compound, symmetry, case, functional, result
YCu₂Al₃, "P6/mmm, #191", -, DFT (PBEsol), a-axis length 5.294 angstrom; c-axis length 4.008 angstrom; mass density 5.069 g/cc; average nearest-neighbor distance 2.610 angstrom
SiGe₃, "P3m1, #156", -1.5% equibiaxial strain in (0001), r2SCAN meta-GGA, a-axis length 3.898 angstrom; c-axis length 13.06 angstrom; mass density 4.754 g/cc; average nearest-neighbor distance 2.400 angstrom; shortest Si–X distance (X in the first shell) 2.374 angstrom; maximum first-shell bond length around silicon 2.418 angstrom
Al₄GaNP₄, "Imm2, #44", +2% axial strain in the [001] direction, r2SCAN meta-GGA, a-axis length 3.715 angstrom; b 18.64 angstrom; c-axis length 5.300 angstrom; mass density 2.856 g/cc; average nearest-neighbor distance 2.191 angstrom; shortest Ga–X distance (X in the first shell) 2.179 angstrom
BeHg3SeTe3, Amm2, at 1 GPa, r2SCAN meta-GGA, a-axis length 4.368 angstrom; b 8.772 angstrom; c-axis length 12.48 angstrom; mass density 7.450 g/cc; average nearest-neighbor distance 2.564 angstrom; shortest Be–X distance (X in the first shell) 2.444 angstrom
SrMoPO2, P4/mmm, at 16 GPa, r2SCAN meta-GGA, a-axis length 3.932 angstrom; c-axis length 4.629 angstrom; mass density 5.719 g/cc; average nearest-neighbor distance 2.199 angstrom; shortest Sr–X distance (X in the first shell) 2.781 angstrom; maximum first-shell bond length around strontium 3.037 angstrom
Ag₂GaAsSe₄, "I-4, #82", -, HSE06 hybrid DFT, a-axis length 6.073 angstrom; c-axis length 11.55 angstrom; mass density 5.271 g/cc; average nearest-neighbor distance 2.510 angstrom
Nb₄WSe₁₀, "R3m, #160", -3% equibiaxial strain in (0001), r2SCAN+rVV10, a-axis length 3.328 angstrom; c-axis length 97.63 angstrom; mass density 7.154 g/cc; average nearest-neighbor distance 2.565 angstrom; shortest W–X distance (X in the first shell) 2.534 angstrom; maximum first-shell bond length around tungsten 2.535 angstrom
TaRh₂, "Cmmm, #65", -, r2SCAN meta-GGA, a-axis length 3.917 angstrom; b 12.01 angstrom; c-axis length 3.813 angstrom; mass density 14.32 g/cc; average nearest-neighbor distance 2.691 angstrom